Computed values

monoclinic NaY(SO$_4$)$_2$ (P2$_1$/m, No. 11) by r2SCAN meta-GGA -> NN S–O separation 1.45 Å, NN Y–O separation 2.27 Å, NN Na–O separation 2.29 Å